Simulation summary

LiNbO3-type magnesium metasilicate, -1.6% uniaxial strain along [1-100] by GGA-PBEsol => calculated band gap Eg 5.51 eV; vs lab value: unstrained MgSiO3 (enstatite, Pbca): band gap 8.8 eV (300 K, normal-incidence specular reflectance)
Ni2ReSn [Fm-3m] by LDA => DOS near EF (about ±0.2 eV) 1.493 states/eV per atom, average band velocity magnitude at EF 1.915 10⁵ m/s, maximum site-projected spin moment 0.000 Bohr magnetons
AuCl (aurous chloride), two-dimensional crystal, on the lattice of AuBr by LDA => VBM depth below vacuum 5.58 eV
LaFeO3 (lanthanum iron oxide) [R-3c], spins alternating (0001) planes by GGA-PBEsol (remark: doubtful) => energy relative to the ferromagnetically initialized state 73.84 meV per Fe atom
Ni2AgIn [P-6m2], -1.5% biaxial strain in the (0001) plane by MACE-MPA-0 (machine-learned potential) => E(ε) − E(0) 3.493 meV per atom, half-trace of the in-plane stress tensor (compression negative) -2.318 GPa
ordered Cs0.5Rb0.5Cl [P-3m1] by MACE-MPA-0 (machine-learned potential) => bulk modulus B 12 GPa
ZrAs2 (zirconium diarsenide) [Pnma] by r²SCAN => DOS near EF (about ±0.4 eV) 0.164 states/eV per atom
CdCo2O3 [P3m1], at 16 GPa by RPBE => DOS near EF (about ±0.2 eV) 0.717 states/eV per atom, electron spin polarization in an energy window around EF -30.64 %, maximum site-projected spin moment 2.184 Bohr magnetons
Ni3Sn2Bi2 [C2/m], -3% biaxial strain in the (010) plane by LDA (remark: doubtful: the k-mesh, or the interpolation on it, may be too coarse) => DOS near EF (about ±0.2 eV) 0.434 states/eV per atom
TiCu [P3m1] by MACE-MPA-0 (machine-learned potential) => C11 80.76 GPa, C12 117.0 GPa, C13 93.01 GPa, C33 196.7 GPa, C44 23.17 GPa
BaPd2Sb2 [P4/mmm], +1% biaxial strain in the (001) plane by GGA-PBEsol => a 4.543 Å, c lattice constant 6.046 Å, crystallographic density Dx 7.901 g cm⁻³, average nearest-neighbor distance 2.882 Å, shortest Sb–X distance (X in the first shell) 2.712 Å, longest Sb–X distance (X = first-shell neighbor) 3.083 Å
AgAsO3 [R3m] by PBEsol+D3 => calculated band gap Eg 0.37 eV
cubic barium zirconium oxide, +0.75% shear strain between [001] and [110] by optB88-vdW => electron effective mass m* 0.50 m_e
OsCo [Pm-3m] by GGA-PBEsol => total magnetic moment per atom 0.70 μB/atom
CoCuAl [Imma] by PET-OMat-S (machine-learned potential) => formation energy per atom -0.07 eV atom⁻¹
GaPb2BiO6 [Fm-3m] by BLYP (remark: doubtful: it includes the strain energy of another functional's geometry) => formation energy per atom -1.01 eV atom⁻¹
In2AlSb3 [I-4m2] by GGA-PBEsol => formation energy per atom -0.08 eV atom⁻¹
Sr2HfZrO6 [Amm2] by r²SCAN => electron effective mass m* 0.60 m_e
LiCu3O2 [R-3m] by SevenNet-l3i5 (machine-learned potential) => lowest Γ-point phonon frequency excluding acoustic modes (imaginary reported as negative) 54.01 cm⁻¹
ordered In0.5Ga0.5 [Pm-3m] by r²SCAN => atomic volume 22.5 Å³/atom
CuAl2CGe [P3m1] by PET-OMAD-S (machine-learned potential) => C11 116.6 GPa, C12 134.2 GPa, C13 73.52 GPa, C33 129.4 GPa, C44 26.09 GPa
TiTa5Ru6 [P2/m], -3% biaxial strain in the (010) plane, other dimensions held by AM05 => DOS near EF (about ±0.4 eV) 0.579 states/eV per atom
Ta3SbO10 [P4mm], at 9 GPa by GGA-PBE => atomic volume 17.8 Å³/atom
NbSi4C5 [P3m1] by GGA-PBE => formation energy per atom -0.08 eV atom⁻¹